Simulation summary

At the rev-vdW-DF2//r²SCAN+rVV10 level, pinacolborane adsorbed on methyl-functionalized amorphous SiO2 (model of SiOCH) with 2.8 Si-CH3/nm² and 1.4 OH/nm² (1.45 nm² cell) (remark: not checked against measurements; one patch of a glass that a learned potential made; the slab may have a lower form) shows an energy change on adsorption of the intact molecule (negative if bound) of -0.71 eV.